First-principles data

- a shorted capacitor of polar (Pca21) Hf0.5Zr0.5O2 (001) between O-ended RuO2(100) electrodes, 8 cation planes thick, ordered alloy, rutile RuO2 strained to fit the film, abrupt single-domain model, polarization counted from cubic fluorite, with 1/2 O added for each outermost cation at its top interface, polarized toward the top interface, at the interface that the polarization points toward: r2SCAN+rVV10 (remark: not checked against measurements; the film reconstructed here) number of contacts per unit area between film Zr and electrode O atoms 5.0 per nm², length of the shortest contact between zirconium in the film and oxygen in the electrode 2.22 Å, average Zr–O contact length (Zr in the film, O in the electrode) 2.35 Å, number of contacts per unit area between film Zr and electrode Ru atoms 7.6 per nm², length of the shortest contact between zirconium in the film and ruthenium in the electrode 2.86 Å, average Zr–Ru contact length (Zr in the film, Ru in the electrode) 3.41 Å